Simulation summary

Formula & Functional & Valence offset (film less substrate) [eV] & Conduction offset (film less substrate) [eV] \\
\hline
cubic BAs(110)/cubic KCl(100) interface & r2SCAN+rVV10 with HSE06 band edges & 1.86 & -2.97 \\
rock-salt CdO(100)/tetragonal SnO₂(110) interface & r2SCAN+rVV10 with HSE06 band edges & 0.258 & -1.72 \\
cubic SrF₂(110)/cubic SiGe(110) interface, fit 2 & r2SCAN+rVV10 with HSE06 band edges & -3.68 & 4.38 \\
Fd-3m C(110) on R-3m CdCN2(01-12), fit 2 & r2SCAN+rVV10 with HSE06 band edges & 0.751 & 2.46 \\
loellingite FeAs₂(010)/hexagonal CdS(10-10) interface & r2SCAN+rVV10 with HSE06 band edges & 0.979 & 0.111 \\
I4/mmm Ca4Sb2O(001) on I-42d SiO2(001) & r2SCAN+rVV10 with HSE06 band edges & 4.54 & -1.93 \\
triclinic HfZrO₄(001) [baddeleyite (001)]/cubic HfO₂(110) interface & r2SCAN+rVV10 with HSE06 band edges & -0.177 & -0.241 \\
monoclinic ZrS₃(001)/β-K₂SO₄(010) interface & r2SCAN+rVV10 with HSE06 band edges & 0.983 & -4.63 \\